Simulation summary

[r²SCAN] Cu₃Al₄ in C2/m, gallium-for-aluminum substitution (GaAl) (next to 5 Al and 7 Cu), 1 out of 20: density of states within about 0.4 eV of the Fermi level = 0.322 states/eV per atom
[r²SCAN] ZrTa2C3 in Pmmn, neutral Zr vacancy, 24-atom cell: density of states within about 0.4 eV of the Fermi level = 0.257 states/eV per atom